- a-In–Ga–Zn–O with cation ratio In:Ga:Zn = 1:2:1, O atom (bonded to 2 Ga and 1 Zn at 1.84 to 1.94 Å) (the lower in coupling of 2 such), no defects, quench #4: r2SCAN meta-GGA (remark: such values missed their lab check; a learned potential made the glass) ¹⁷O C_Q 3.16 MHz, electric field gradient asymmetry parameter 0.52
- isolated system of one neutral sodium atom and one neutral mercury atom, lowest state found, referenced to the free atoms: scalar-relativistic r²SCAN (remark: not checked against measurements) interatomic potential at 2 Å 2.529 eV, interatomic potential at 2.2 Å 1.176 eV, interatomic potential at 2.4 Å 0.477 eV, interatomic potential at 2.6 Å 0.123 eV, interatomic potential at 2.8 Å -0.048 eV, interatomic potential at 3 Å -0.122 eV
- orthorhombic Hf0.5Zr0.5O2 between W(001) electrodes with 6.0 more O per nm², H on O's site (1.1 Å outside the electrode's outer plane that the polarization points towards; nearest its centre are H at 0.0 Å, W at 2.0 Å and W at 2.0 Å) in a stack: PBEsol on r²SCAN geometries (remark: atoms' shifts narrowly missed their lab check; one small model of the interface; the stack has a lower, rebuilt form; includes a wider rearrangement of the stack) defect-induced initial-state W 4f CLS of a single atom at 3.5 Å from the centre of the defect 0.04 eV, defect-induced initial-state W 4f CLS of a single atom at 3.6 Å from the centre of the defect 0.06 eV, defect-induced initial-state O 1s CLS of a single atom at 3.6 Å from the centre of the defect 0.28 eV, defect-induced initial-state Zr 3d CLS of a single atom at 3.9 Å from the centre of the defect 0.05 eV
- single bromine solute atom on a substitutional site 2.2 Å below the (111) surface of rhodium: r²SCAN+rVV10 on rescaled rev-vdW-DF2 geometries (remark: the same calculation in rev-vdW-DF2 missed its lab check on pure metals; the slab may have a lower magnetic state) E<sub>f</sub>(Br_Rh) vs. HBr(g) − 0.5 H<sub>2</sub>(g) and solid Rh 3.26 eV, energy of the impurity at this site relative to the same kind of site 4.3 Å deep (negative means more stable here) -0.18 eV
- monoclinic hafnium oxide (P2<sub>1</sub>/c), Rh incorporated on the Hf sublattice (Rh<sub>Hf</sub>): HSE06 hybrid DFT closest rhodium–oxygen distance, charge state +3 1.86 Å, Rh displacement from the ideal lattice site, charge state +3 0.42 Å, closest rhodium–oxygen distance, charge state +1 1.89 Å, Rh displacement from the ideal lattice site, charge state +1 0.19 Å, closest rhodium–oxygen distance, charge state 0 1.93 Å, Rh displacement from the ideal lattice site, charge state 0 0.21 Å
- GaAl<sub>7</sub>N<sub>8</sub> (Cm), W incorporated on the Al sublattice (W<sub>Al</sub>), ordered-alloy cell, site 4b, N coordination number 4, mean interatomic distance to these N atoms 1.89 Å: r2SCAN meta-GGA Q<sub>Bader</sub>(W), q = +3 2.57 e, Q<sub>Bader</sub>(W), q = +2 2.28 e, Q<sub>Bader</sub>(W), q = +1 1.95 e
- model SiOCH: methylated a-SiO<sub>2</sub>, 2.8 Si-CH<sub>3</sub> nm⁻², 1.4 OH nm⁻², reaction O-H* + B2H6 → O-BH2* + BH3* + H2 (with further changes of bonds), surface cell area 1.45 nm²: ωB97M-V//r²SCAN+rVV10 with a CCSD(T) cluster correction (remark: r2SCAN+rVV10 missed its lab check on barriers; one patch of a glass that a learned potential made; other bonds change too; the slab may have a lower form) ΔE<sub>TS</sub> (vs. separated reactants) 0.81 eV
- hydrogen interstitial in low-density a-InGaZnO<sub>4</sub> with a density of 5.24 g cm⁻³, N = 168 atoms, sample 2, E<sub>F</sub> − E<sub>CBM</sub> = 0, with respect to ½H<sub>2</sub>: DD-PBE0 (remark: a learned potential made the glass; the activation energy is too high, to judge by measurements) formation plus migration energy for long-range diffusion, from the lowest-energy site, charge state +1 0.89 eV
- gaseous SiCl2(NMe2), name: dichloro(dimethylamido)silicon: CCSD(T)//ωB97X-D3(BJ) (remark: not checked against measurements) vertical IE 7.66 eV, adiabatic IP 6.60 eV, electron affinity at the fixed neutral geometry 1.16 eV, electron affinity (adiabatic) 2.30 eV, vertical detachment energy of the anion 3.30 eV
- gaseous YF3⁺, doublet, cation of: yttrium trifluoride: ωB97X-D3(BJ) smallest yttrium–fluorine internuclear separation (central atom to ligand) 1.912 Å, longest Y–F distance from the central atom to a ligand 2.103 Å, F-Y-F bond angle (min.) 56 °, θ<sub>max</sub>(F–Y–F) 116 °
- Nb (Im-3m), Zn on Nb's site: PBEsol + defect scattering theory dilute-limit defect resistivity per at.% 4.17 μΩ cm per at.%
- gaseous ZrCl3(OSiH3): PBE0-D3(BJ) molecular dipole moment 2.15 D, HOMO energy, E<sub>HOMO</sub> -9.39 eV, computed energy difference between the LUMO and the HOMO 7.29 eV, zero-point correction 86.2 kJ mol⁻¹, standard molar entropy S°_m(298 K) 429 J/(mol K), harmonic vibrational frequency of the most intense IR band 946 1/cm
- gaseous Ir(SiH3)(CO)4, name: tetracarbonyl(silyl)iridium: ωB97M-V//ωB97X-D3(BJ) energy of the optimised cation relative to the vertically ionised molecule -1.40 eV
- clean α-Al<sub>2</sub>O<sub>3</sub>(0001), N atom (bonded to 2 C and Si, and to Al of the surface; one of 2 alike) of intact adsorbed SiH(NMe2)3, θ = 0.73 nm⁻²: PBEsol ΔSCF on r²SCAN+rVV10 geometries (remark: not checked against measurements) E<sub>B</sub>(N 1s) − E<sub>B</sub>(N 1s, N bonded to 2 C and Si in gas-phase SiH(NMe2)3) 1.61 eV
- CHOH* → COH* + H* on the Mo/N-terminated β-Mo<sub>2</sub>N(001) surface: rev-vdW-DF2 (remark: not checked against measurements; the program warned about an electronic state) ΔE of reaction with adsorbates at infinite separation -0.55 eV
- elementary step AlClF<sub>2</sub>* + * → AlF<sub>2</sub>* + Cl* on Al<sub>3</sub>Ti(110) with Al termination: r²SCAN+rVV10//rev-vdW-DF2 (remark: this method puts whole depositions too far uphill) ΔE of reaction with adsorbates at infinite separation 0.49 eV
- the aqueous cleavage of the Si-O bond of SiF3-OAs(OH)2 (a cluster model of arsenic-doped oxide) by F⁻, 3 further explicit waters, etchant at 1 mol/L, associative path: ωB97M-V/SMD//B3LYP-D4 (remark: this method missed its lab check) Gibbs energy of activation at 25 °C taken as the largest increase from the reactants or any preceding minimum 39.9 kJ mol⁻¹, decadic logarithm of the Eyring–Polanyi rate per bond in s⁻¹ at 25 °C with etchant at 1 mol dm⁻³ 5.8
- *Ta(NH)Br + *H → *Ta(NH) + *HBr step over N-terminated ε-phase TaN(10-11): RPBE//rev-vdW-DF2 (remark: only an estimate, as no saddle converged; the top lies below the separated reactants or products) activation energy relative to the separately adsorbed reactants 2.93 eV
- a-In–Ga–Zn–O with cation ratio In:Ga:Zn = 1:1:2, O atom (neighbours Zn at 1.91 Å (which has 4 O), Zn at 1.98 Å (4 O), In at 2.04 Å (4 O), In at 2.32 Å (6 O)), melt-quench model no. 4, without defects, 1 eV smearing, energy calibration from the experimental ZnO peak position: LAK with a full core hole on r²SCAN geometries (remark: not checked against measurements; a learned potential made the glass) O K-edge XAS peak cross-section (1st of 3 peaks) 0.89 Mb, O K-edge XANES peak height (absolute cross section, 2nd of 3 peaks) 0.94 Mb, O K-edge XANES peak cross-section (peak 3 of 3) 0.49 Mb
- gaseous Mo(CO)3(PH3), name: tricarbonyl(phosphine)molybdenum: ωB97X-D3(BJ) zero-point vibrational energy (ZPVE) 1.450 eV
- the gas-phase dissociative ionization e⁻ + HfMe4 → HfMe3⁺ + CH3 + 2 e⁻: B2GP-PLYP-D3(BJ)//ωB97X-D3(BJ) (remark: not checked against measurements) thermochemical onset at 0 K 9.68 eV
- gas-phase DI process e⁻ + Zn(SiH<sub>3</sub>)<sub>2</sub> → 2e⁻ + Zn(SiH<sub>3</sub>)⁺ + SiH<sub>3</sub>: B2GP-PLYP-D3(BJ)//ωB97X-D3(BJ) (remark: not checked against measurements) thermochemical onset at 0 K 9.56 eV
- 2H-molybdenum diselenide, Cr incorporated on the Mo sublattice (Cr<sub>Mo</sub>): HSE06 hybrid DFT (remark: less sure for a partly filled d or f shell; this method missed its lab check) charge-state transition level (0/-) referenced to the VBM 0.88 eV, charge-state transition level (0/-) under the CBM 0.53 eV
- one Re atom on a substrate-free 1H-WS<sub>2</sub> single layer with an isolated S vacancy in the upper atomic plane of S: HSE06+rVV10 on r²SCAN+rVV10 geometries (remark: the same calculation in r2SCAN+rVV10 missed its lab check) energy change from an adatom on the pristine sheet to the most stable site -3.76 eV, ΔE<sub>TS</sub> for passing through the sheet (ref. adatom on pristine sheet) 0.70 eV